First-principles data

crystal, space group, case, method, remark, d(Ni–Si) of the most stretched bond at tensile strain ε = 10% [Å], d(Ni–Si) of the most stretched bond at tensile strain ε = 12.5% [Å], d(Ni–Si) of the most stretched bond at tensile strain ε = 15% [Å], d(Ni–Si) of the most stretched bond at tensile strain ε = 17.5% [Å], d(Ni–Si) of the most stretched bond at tensile strain ε = 20% [Å], d(Ni–Si) of the most stretched bond at tensile strain ε = 22.5% [Å]
cubic Ni3Si, Pm-3m, "L12 structure, in tension along [111], other stresses relaxed", r2SCAN, past the first instability in r2SCAN, 2.601, 2.640, 2.681, 2.722, 2.764, 2.806